Relaxed structures from a DFT study of interstitial Ni at the C core of the Frank partial of vacancy type in SiC (P63mc)

They can include metastable forms and reference structures, such as a clean host or a free molecule. Learned potentials proposed many of the starting structures, and made any amorphous part.

The defect in the dipole's cell (C360NiSi360, charge +1, net moment 1 μB), relaxed in r2SCAN:
721
Lattice="15.9459 -19.0004 0.0069 16.0182 19.0004 0.1043 0 0 12.3107" pbc="T T T"
Si 17.692 -13.535 0.038
C 17.711 -11.62 0.044
Si 15.937 -10.964 0.027
Si 15.997 -5.932 0.043
Si 12.591 -3.372 0.038
Si 3.531 0.334 0.02
C 3.557 2.268 0.035
Si 21.259 -10.857 0.068
C 21.258 -8.976 0.061
Si 19.477 -8.42 0.052
Si 24.804 -8.033 0.065
C 19.491 -6.536 0.06
Si 21.246 -5.856 0.068
C 16.051 -4.063 0.063
C 21.265 -3.993 0.081
Si 17.812 -3.436 0.08
C 17.888 -1.564 0.111
C 12.742 -1.542 0.088
Si 11.045 -0.921 0.096
Si 16.15 -0.94 0.101
Si 21.368 -0.912 0.13
C 11.023 0.876 0.115
C 16.119 0.926 0.128
Si 9.211 0.979 0.143
Si 14.38 1.54 0.115
C 8.949 2.833 0.092
Si 5.352 2.98 0.084
C 14.281 3.4 0.103
C 19.486 3.419 0.127
Si 10.716 3.733 0.096
Si 21.242 3.985 0.13
Si 16.024 4.052 0.11
C 5.352 4.924 0.072
C 10.674 5.592 0.087
Si 7.101 5.764 0.081
C 21.268 5.844 0.098
C 16.002 5.925 0.097
Si 12.45 6.369 0.09
Si 17.765 6.568 0.099
C 7.122 7.667 0.071
C 12.466 8.248 0.08
C 17.766 8.461 0.086
Si 10.66 8.683 0.076
Si 15.991 9.077 0.082
C 10.667 10.564 0.064
Si 19.541 1.55 0.184
C 21.275 0.916 0.276
C 8.067 -3.418 1.343
Si 8.01 -5.297 1.44
C 25.258 0.461 1.351
C 16.759 -16.742 1.54
C 13.223 -14.041 1.527
Si 15.018 -13.484 1.549
C 9.728 -11.115 1.52
Si 13.285 -10.832 1.543
C 13.277 -8.944 1.548
C 7.948 -8.419 1.501
Si 11.528 -8.176 1.528
C 11.549 -6.299 1.529
C 6.187 -5.689 1.49
Si 9.88 -3.085 1.524
C 2.645 -2.888 1.491
Si 4.481 -2.284 1.489
Si 24.235 -1.103 1.535
Si 0.755 0.333 1.51
Si 27.18 0.529 1.5
C 18.598 -14.175 1.58
Si 20.378 -13.468 1.604
C 15.039 -11.569 1.56
C 20.391 -11.553 1.602
Si 18.598 -10.973 1.586
C 18.601 -9.08 1.587
C 23.93 -8.739 1.604
Si 16.834 -8.451 1.574
Si 22.125 -8.29 1.601
C 16.857 -6.565 1.583
C 22.128 -6.426 1.605
Si 13.363 -5.853 1.559
Si 18.621 -5.93 1.598
Si 23.875 -5.703 1.599
C 18.661 -4.06 1.616
C 13.431 -4.004 1.581
C 23.853 -3.885 1.594
Si 15.21 -3.427 1.604
Si 20.41 -3.4 1.625
Si 25.506 -2.974 1.593
C 29.114 -2.934 1.583
C 15.305 -1.562 1.636
C 10.054 -1.249 1.642
Si 13.582 -0.934 1.633
C 4.433 -0.326 1.578
C 30.875 -0.304 1.588
C 6.294 2.373 1.636
C 27.356 2.517 1.584
Si 2.63 2.904 1.565
Si 29.174 3.025 1.61
Si 8.012 3.305 1.639
C 11.657 3.297 1.636
C 16.888 3.435 1.65
Si 23.869 3.793 1.576
Si 13.397 3.979 1.639
C 8.017 5.214 1.621
C 23.925 5.638 1.59
C 13.36 5.83 1.631
C 18.633 5.928 1.64
Si 25.747 5.991 1.61
Si 9.767 6.095 1.624
Si 15.119 6.532 1.633
Si 20.409 6.502 1.635
C 9.795 7.978 1.615
Si 7.982 8.386 1.607
C 15.12 8.418 1.622
C 20.414 8.384 1.621
Si 23.99 8.698 1.61
Si 13.328 8.939 1.618
Si 18.655 9.076 1.622
C 13.323 10.839 1.605
C 18.647 10.977 1.612
Si 11.516 11.3 1.601
Si 22.209 11.396 1.607
Si 16.864 11.635 1.608
C 11.503 13.214 1.592
C 16.854 13.56 1.598
Si 13.224 14.088 1.589
Si 18.653 14.181 1.599
Si 14.971 16.756 1.586
C 20.503 -1.541 1.66
Si 18.746 -0.936 1.655
C 8.834 -0.225 1.693
C 13.553 0.911 1.652
C 18.697 0.927 1.707
Si 11.806 1.479 1.658
Si 16.961 1.559 1.669
C 22.084 3.356 1.674
Si 18.636 4.053 1.66
Si 22.165 1.513 1.856
C 7.504 -0.783 1.988
Si 6.123 0.446 2.058
Si 7.255 -2.573 2.797
Si 24.474 1.272 2.835
C 14.025 -16.691 3.046
Si 8.86 -7.887 3.034
C 8.864 -5.996 3.004
Si 5.34 -4.946 3.028
C 5.392 -2.973 3.008
Si 15.85 -16.088 3.074
C 15.899 -14.164 3.089
Si 17.692 -13.534 3.113
Si 12.373 -13.304 3.064
C 17.711 -11.619 3.12
C 12.382 -11.394 3.078
Si 15.937 -10.964 3.103
Si 21.258 -10.857 3.14
Si 10.636 -10.589 3.061
C 15.942 -9.072 3.108
C 21.258 -8.976 3.137
C 10.611 -8.702 3.062
Si 14.187 -8.376 3.092
Si 19.477 -8.419 3.129
Si 24.804 -8.033 3.142
C 14.216 -6.5 3.1
C 19.491 -6.536 3.137
C 24.808 -6.164 3.137
Si 15.998 -5.933 3.121
Si 21.246 -5.856 3.145
Si 10.691 -5.613 3.062
Si 26.529 -5.266 3.136
C 16.053 -4.064 3.141
C 10.755 -3.75 3.077
Si 12.589 -3.365 3.118
Si 23.001 -3.311 3.13
C 26.5 -3.338 3.131
Si 28.162 -2.334 3.116
C 23.163 -1.416 3.104
C 1.664 -0.315 3.058
C 28.053 -0.272 3.065
Si 3.469 0.322 3.102
Si 29.944 0.357 3.118
C 3.55 2.268 3.113
C 24.689 3.088 3.097
Si 26.534 3.318 3.128
C 5.349 4.937 3.144
C 26.594 5.238 3.149
Si 23.067 6.317 3.139
C 7.122 7.669 3.144
C 23.071 8.188 3.147
C 10.667 10.563 3.14
C 21.309 10.839 3.148
C 15.979 10.982 3.147
Si 14.179 11.552 3.142
Si 19.548 11.588 3.148
C 14.155 13.494 3.131
C 19.549 13.517 3.139
Si 15.936 14.189 3.134
C 15.906 16.119 3.128
Si 17.726 16.756 3.136
C 21.264 -3.992 3.158
Si 17.814 -3.437 3.158
C 17.894 -1.565 3.188
C 12.743 -1.537 3.172
Si 11.043 -0.911 3.178
Si 16.159 -0.94 3.177
Si 21.367 -0.912 3.207
C 11.022 0.884 3.212
C 16.131 0.925 3.2
Si 14.398 1.542 3.183
C 8.952 2.821 3.181
Si 5.346 3.011 3.162
C 14.286 3.402 3.177
C 19.485 3.419 3.204
Si 10.717 3.73 3.175
Si 21.241 3.985 3.207
Si 16.027 4.053 3.185
C 10.674 5.591 3.165
Si 7.103 5.769 3.152
C 21.268 5.844 3.175
C 16.003 5.926 3.174
Si 12.451 6.369 3.167
Si 17.766 6.569 3.175
C 12.466 8.248 3.158
C 17.766 8.462 3.162
Si 10.66 8.683 3.152
Si 21.32 8.947 3.156
Si 15.991 9.078 3.159
Si 9.195 0.949 3.264
Si 19.538 1.55 3.261
C 21.273 0.916 3.353
C 8.051 -3.369 4.426
C 25.258 0.461 4.429
Si 8.003 -5.27 4.518
Si 6.138 0.43 4.522
C 16.755 -16.74 4.617
C 13.224 -14.04 4.604
Si 15.019 -13.483 4.626
C 15.039 -11.568 4.638
C 9.728 -11.113 4.597
Si 13.284 -10.831 4.621
C 13.275 -8.942 4.625
C 7.949 -8.409 4.574
Si 11.526 -8.172 4.604
C 11.546 -6.293 4.604
Si 13.362 -5.852 4.636
C 6.186 -5.681 4.569
Si 9.871 -3.057 4.606
C 2.641 -2.892 4.566
Si 4.468 -2.287 4.569
Si 24.234 -1.103 4.613
C 4.386 -0.333 4.648
Si 0.749 0.335 4.595
Si 27.179 0.529 4.577
Si 2.624 2.911 4.642
C 18.595 -14.169 4.655
Si 20.372 -13.452 4.678
C 20.389 -11.543 4.675
Si 18.596 -10.969 4.662
C 18.6 -9.077 4.664
C 23.929 -8.737 4.68
Si 16.833 -8.449 4.652
Si 22.124 -8.289 4.678
C 16.857 -6.564 4.661
C 22.127 -6.425 4.683
Si 18.621 -5.93 4.676
Si 23.875 -5.703 4.676
C 18.662 -4.059 4.694
C 13.431 -4.003 4.658
C 23.853 -3.885 4.671
Si 15.212 -3.427 4.681
Si 20.41 -3.4 4.703
Si 25.506 -2.974 4.671
C 29.114 -2.934 4.661
C 15.317 -1.563 4.712
C 20.503 -1.541 4.739
C 10.043 -1.221 4.733
Si 13.6 -0.932 4.705
Si 18.746 -0.937 4.735
C 30.872 -0.303 4.669
C 13.59 0.914 4.72
Si 11.861 1.499 4.716
Si 16.96 1.559 4.749
C 6.282 2.411 4.727
C 27.356 2.517 4.661
Si 29.174 3.026 4.688
Si 8.009 3.33 4.706
C 11.672 3.312 4.712
C 16.888 3.435 4.728
Si 23.869 3.793 4.654
Si 13.409 3.987 4.715
Si 18.635 4.053 4.738
C 8.014 5.231 4.695
C 23.926 5.637 4.668
C 13.366 5.836 4.708
C 18.634 5.928 4.717
Si 25.746 5.992 4.688
Si 9.769 6.102 4.7
Si 15.122 6.535 4.71
Si 20.409 6.503 4.711
C 9.795 7.983 4.692
Si 7.981 8.39 4.682
C 15.122 8.421 4.7
C 20.414 8.385 4.696
Si 23.991 8.704 4.685
Si 13.33 8.941 4.694
Si 18.655 9.076 4.698
C 13.323 10.84 4.683
C 18.647 10.978 4.687
Si 11.516 11.301 4.678
Si 22.21 11.402 4.684
Si 16.864 11.635 4.685
C 11.503 13.215 4.669
C 16.853 13.559 4.675
Si 13.224 14.088 4.667
Si 18.651 14.18 4.676
Si 14.972 16.757 4.665
C 18.696 0.927 4.786
C 22.084 3.356 4.751
C 8.846 -0.149 4.896
Si 22.164 1.513 4.933
C 7.478 -0.643 5.596
Si 7.226 -2.604 5.928
Si 24.474 1.272 5.913
C 14.024 -16.69 6.124
Si 12.373 -13.304 6.142
Si 10.636 -10.588 6.138
C 10.61 -8.7 6.138
Si 8.859 -7.883 6.11
C 8.86 -5.989 6.078
Si 10.688 -5.608 6.136
Si 5.331 -4.955 6.11
C 10.75 -3.745 6.149
C 5.377 -2.988 6.09
C 1.68 -0.306 6.137
C 28.051 -0.272 6.143
Si 15.849 -16.086 6.152
C 15.899 -14.163 6.167
Si 17.692 -13.531 6.19
C 17.712 -11.617 6.198
C 12.382 -11.393 6.156
Si 15.937 -10.963 6.181
Si 21.256 -10.851 6.217
C 15.941 -9.071 6.185
C 21.256 -8.973 6.215
Si 14.186 -8.375 6.169
Si 19.476 -8.417 6.207
Si 24.804 -8.032 6.22
C 14.215 -6.499 6.177
C 19.491 -6.534 6.215
C 24.808 -6.163 6.215
Si 15.997 -5.932 6.199
Si 21.246 -5.855 6.223
Si 26.529 -5.265 6.214
C 16.053 -4.063 6.22
C 21.264 -3.992 6.236
Si 12.589 -3.362 6.194
Si 17.814 -3.436 6.236
Si 23.001 -3.311 6.208
C 26.5 -3.338 6.209
Si 28.161 -2.334 6.193
C 12.766 -1.536 6.243
C 23.163 -1.416 6.182
Si 11.082 -0.892 6.229
Si 3.504 0.342 6.173
Si 29.941 0.357 6.197
C 3.546 2.283 6.185
Si 5.329 3.038 6.224
C 24.688 3.088 6.174
Si 26.534 3.318 6.205
C 5.34 4.962 6.212
C 26.594 5.238 6.226
C 10.684 5.61 6.243
Si 7.095 5.785 6.225
Si 23.067 6.318 6.215
Si 12.458 6.378 6.245
C 7.12 7.68 6.221
C 23.072 8.189 6.221
C 12.468 8.253 6.236
C 17.766 8.462 6.238
Si 10.661 8.687 6.229
Si 21.319 8.946 6.231
Si 15.992 9.079 6.236
C 10.667 10.566 6.218
C 21.308 10.838 6.223
C 15.979 10.983 6.225
Si 14.18 11.554 6.22
Si 19.545 11.585 6.225
C 14.156 13.495 6.208
C 19.543 13.512 6.217
Si 15.938 14.192 6.212
C 15.911 16.122 6.206
Si 17.734 16.764 6.217
C 17.894 -1.565 6.268
Si 16.158 -0.94 6.259
Si 21.367 -0.912 6.286
C 11.134 0.908 6.272
C 16.13 0.925 6.284
Si 9.363 1.107 6.257
Si 14.397 1.543 6.271
Si 19.538 1.55 6.339
C 8.978 2.894 6.253
C 14.286 3.403 6.259
C 19.484 3.419 6.282
Si 10.743 3.762 6.254
Si 21.241 3.985 6.285
Si 16.028 4.054 6.265
C 21.268 5.845 6.252
C 16.004 5.927 6.252
Si 17.766 6.569 6.253
C 21.273 0.916 6.431
C 7.54 -0.198 7.087
C 8.035 -3.392 7.53
C 25.258 0.461 7.507
C 7.949 -8.413 7.649
C 6.18 -5.695 7.647
Si 7.999 -5.287 7.605
C 2.655 -2.879 7.647
C 16.756 -16.738 7.695
C 18.596 -14.166 7.734
C 13.224 -14.04 7.682
Si 15.019 -13.483 7.704
C 15.04 -11.568 7.716
C 9.728 -11.114 7.674
Si 18.596 -10.968 7.741
Si 13.284 -10.831 7.698
C 18.599 -9.076 7.742
C 13.275 -8.942 7.702
Si 16.833 -8.449 7.729
Si 11.526 -8.173 7.68
C 16.857 -6.564 7.738
C 11.545 -6.294 7.678
Si 13.361 -5.851 7.713
C 13.428 -4.001 7.735
C 23.853 -3.885 7.749
Si 9.853 -3.058 7.667
Si 25.506 -2.974 7.749
C 29.114 -2.934 7.738
Si 4.5 -2.281 7.654
C 10.032 -1.208 7.733
Si 24.234 -1.103 7.691
C 4.443 -0.285 7.702
C 30.872 -0.302 7.745
C 8.898 -0.102 7.739
Si 0.75 0.336 7.666
Si 27.179 0.529 7.656
C 27.356 2.517 7.739
Si 2.624 2.915 7.718
Si 23.869 3.793 7.731
C 23.925 5.638 7.745
C 11.503 13.215 7.747
Si 13.224 14.089 7.744
Si 14.973 16.757 7.742
Si 20.371 -13.447 7.757
C 20.389 -11.539 7.757
C 23.928 -8.735 7.759
Si 22.123 -8.288 7.757
C 22.126 -6.425 7.761
Si 18.621 -5.93 7.754
Si 23.875 -5.703 7.754
C 18.662 -4.059 7.772
Si 15.209 -3.427 7.759
Si 20.41 -3.4 7.781
C 15.31 -1.562 7.795
C 20.503 -1.541 7.817
Si 13.591 -0.93 7.791
Si 18.747 -0.936 7.814
C 13.585 0.915 7.819
Si 11.856 1.499 7.825
Si 16.961 1.56 7.83
C 6.245 2.522 7.779
Si 29.174 3.026 7.766
C 11.672 3.313 7.8
Si 8.004 3.371 7.78
C 16.888 3.436 7.808
C 22.084 3.356 7.829
Si 13.41 3.988 7.798
Si 18.636 4.053 7.816
C 8.011 5.255 7.771
C 13.366 5.837 7.787
C 18.634 5.928 7.795
Si 25.747 5.991 7.765
Si 9.77 6.113 7.778
Si 15.123 6.536 7.789
Si 20.409 6.502 7.789
C 9.795 7.99 7.77
Si 7.98 8.393 7.761
C 15.122 8.421 7.777
C 20.414 8.383 7.772
Si 23.991 8.701 7.76
Si 13.331 8.943 7.773
Si 18.654 9.073 7.775
C 13.323 10.842 7.761
C 18.645 10.973 7.763
Si 11.516 11.301 7.756
Si 22.207 11.393 7.761
Si 16.864 11.636 7.762
C 16.854 13.563 7.752
Si 18.654 14.182 7.756
C 18.697 0.927 7.866
Si 6.123 0.628 7.98
Si 22.164 1.513 8.011
Si 24.474 1.272 8.991
Si 7.236 -2.733 9.13
C 14.026 -16.69 9.202
Si 15.852 -16.087 9.231
C 15.901 -14.163 9.246
Si 12.374 -13.305 9.22
C 12.383 -11.395 9.233
Si 10.637 -10.591 9.216
C 10.612 -8.706 9.215
Si 14.186 -8.376 9.246
Si 8.861 -7.897 9.186
C 8.863 -6.013 9.157
Si 10.685 -5.615 9.208
Si 5.316 -4.984 9.189
C 10.743 -3.746 9.217
C 5.356 -3.043 9.18
Ni 7.595 -0.529 9.214
C 1.676 -0.309 9.206
C 28.054 -0.272 9.221
Si 3.484 0.338 9.24
Si 17.694 -13.532 9.271
C 17.713 -11.617 9.277
Si 15.938 -10.963 9.259
Si 21.256 -10.853 9.3
C 15.942 -9.071 9.263
C 21.256 -8.974 9.294
Si 19.476 -8.418 9.285
Si 24.804 -8.032 9.298
C 14.215 -6.5 9.253
C 19.491 -6.535 9.293
C 24.808 -6.163 9.293
Si 15.997 -5.932 9.276
Si 21.245 -5.856 9.301
Si 26.53 -5.265 9.292
C 16.053 -4.063 9.297
C 21.264 -3.992 9.314
Si 12.58 -3.363 9.268
Si 17.814 -3.437 9.314
Si 23.001 -3.311 9.286
C 26.501 -3.337 9.287
Si 28.162 -2.333 9.271
C 17.893 -1.565 9.346
C 12.72 -1.532 9.316
C 23.164 -1.416 9.26
Si 11.015 -0.908 9.318
Si 16.157 -0.939 9.338
Si 29.945 0.357 9.275
Si 9.217 1.071 9.304
C 3.546 2.285 9.265
C 8.958 2.892 9.317
Si 5.324 3.071 9.316
C 24.688 3.088 9.252
Si 26.534 3.318 9.283
C 14.287 3.403 9.34
Si 10.728 3.758 9.33
Si 16.028 4.054 9.344
C 5.339 4.975 9.306
C 26.594 5.238 9.303
C 10.678 5.608 9.32
Si 7.099 5.786 9.313
C 21.268 5.845 9.33
C 16.004 5.927 9.331
Si 23.068 6.317 9.293
Si 12.454 6.376 9.323
Si 17.766 6.569 9.332
C 7.121 7.68 9.303
C 23.072 8.188 9.298
C 12.467 8.252 9.313
C 17.767 8.461 9.317
Si 10.66 8.687 9.309
Si 21.319 8.942 9.309
Si 15.992 9.078 9.315
C 10.667 10.566 9.297
C 21.305 10.83 9.301
C 15.979 10.982 9.303
Si 14.18 11.553 9.298
Si 19.539 11.576 9.303
C 14.155 13.495 9.286
C 19.53 13.494 9.295
Si 15.937 14.191 9.29
C 15.91 16.121 9.282
Si 17.732 16.76 9.292
Si 21.367 -0.912 9.364
C 11.018 0.885 9.352
C 16.131 0.926 9.366
Si 14.398 1.543 9.356
Si 19.538 1.55 9.418
C 19.485 3.419 9.36
Si 21.241 3.985 9.363
C 21.273 0.916 9.509
Si 6.134 0.473 10.628
C 25.259 0.461 10.585
C 7.95 -8.419 10.729
C 6.177 -5.712 10.727
Si 8.009 -5.35 10.703
C 8.065 -3.51 10.652
C 2.638 -2.892 10.724
Si 4.47 -2.298 10.72
Si 0.762 0.335 10.75
Si 27.18 0.528 10.733
C 16.76 -16.74 10.775
C 18.598 -14.171 10.816
C 13.224 -14.041 10.759
Si 15.019 -13.484 10.782
C 15.04 -11.568 10.793
C 20.389 -11.544 10.842
C 9.729 -11.116 10.752
Si 18.597 -10.97 10.821
Si 13.285 -10.832 10.776
C 18.6 -9.078 10.82
C 13.276 -8.943 10.78
C 23.929 -8.737 10.838
Si 16.833 -8.45 10.807
Si 22.124 -8.29 10.835
Si 11.526 -8.175 10.757
C 16.856 -6.564 10.816
C 22.127 -6.426 10.838
C 11.546 -6.296 10.754
Si 13.361 -5.852 10.788
Si 18.621 -5.93 10.832
Si 23.875 -5.704 10.832
C 18.661 -4.06 10.85
C 13.428 -4.002 10.807
C 23.853 -3.885 10.827
Si 15.208 -3.427 10.834
Si 9.867 -3.114 10.768
Si 25.506 -2.974 10.826
C 29.115 -2.933 10.816
Si 24.235 -1.103 10.769
C 4.408 -0.322 10.773
C 30.879 -0.303 10.824
C 27.356 2.517 10.817
Si 2.629 2.909 10.803
Si 29.174 3.026 10.844
Si 23.869 3.793 10.809
C 23.925 5.637 10.823
Si 25.747 5.99 10.843
C 9.794 7.984 10.849
Si 7.981 8.389 10.843
Si 23.991 8.698 10.839
C 13.323 10.84 10.839
C 18.645 10.972 10.846
Si 11.516 11.301 10.834
Si 22.202 11.384 10.841
Si 16.863 11.634 10.841
C 11.504 13.215 10.825
C 16.85 13.558 10.832
Si 13.225 14.089 10.822
Si 18.648 14.175 10.833
Si 14.974 16.757 10.82
Si 20.374 -13.454 10.851
Si 20.41 -3.4 10.859
C 15.3 -1.561 10.866
C 20.503 -1.541 10.895
C 10.024 -1.273 10.881
Si 13.577 -0.933 10.86
Si 18.746 -0.936 10.891
C 13.556 0.912 10.883
C 18.697 0.927 10.945
Si 11.813 1.485 10.889
Si 16.961 1.56 10.909
C 6.272 2.421 10.852
Si 8.004 3.33 10.864
C 11.659 3.303 10.87
C 16.889 3.435 10.886
C 22.084 3.357 10.907
Si 13.4 3.982 10.874
Si 18.636 4.053 10.895
C 8.013 5.23 10.853
C 13.361 5.833 10.864
C 18.633 5.928 10.874
Si 9.767 6.103 10.859
Si 15.12 6.533 10.867
Si 20.409 6.502 10.867
C 15.121 8.42 10.855
C 20.414 8.383 10.852
Si 13.329 8.941 10.851
Si 18.655 9.073 10.855
C 8.812 -0.29 10.956
Si 22.165 1.513 11.088
C 7.436 -0.79 11.201
Si 7.234 -2.588 12.067
Si 24.475 1.272 12.068
C 8.874 -6.035 12.248
C 5.378 -2.99 12.244
C 14.026 -16.691 12.279
Si 15.851 -16.088 12.309
C 15.899 -14.164 12.324
Si 12.374 -13.306 12.297
C 12.383 -11.396 12.311
Si 10.639 -10.593 12.294
C 15.942 -9.072 12.341
C 10.616 -8.71 12.295
Si 14.186 -8.376 12.324
Si 8.864 -7.909 12.272
C 14.214 -6.5 12.331
Si 10.694 -5.629 12.295
Si 5.334 -4.958 12.261
C 10.763 -3.77 12.308
Si 28.162 -2.333 12.349
C 23.164 -1.416 12.337
C 1.697 -0.311 12.293
C 28.053 -0.272 12.298
C 24.688 3.088 12.33
C 24.808 -6.164 12.371
Si 26.529 -5.266 12.37
Si 23.001 -3.311 12.364
C 26.501 -3.338 12.364
Si 29.944 0.356 12.351
Si 26.534 3.318 12.361
C 26.594 5.238 12.382
Si 23.068 6.317 12.372
C 23.072 8.188 12.378
Si 21.319 8.942 12.39
C 21.306 10.831 12.384
C 15.978 10.981 12.382
Si 14.179 11.552 12.376
Si 19.545 11.583 12.381
C 14.155 13.494 12.364
C 19.544 13.51 12.372
Si 15.937 14.19 12.368
C 15.909 16.121 12.362
Si 17.732 16.76 12.372
